Task: estimate the r2SCAN on HSE06 geometries result for a W–La defect pair (W_Hf–La_Zr) in ordered Hf0.5Zr0.5O2 (Pc) (polar orthorhombic phase, Hf and Zr in alternate (001) planes, charge -2, spin 3/2, about C1 symmetry, nucleus: O with 1 Hf at 2.03 Å and 2 Zr at 2.04 to 2.15 Å, 2.85 Å from the atom with the most spin) (remark: the sign means little, as η is near 1).
Answer: ¹⁷O CQ 0.92 MHz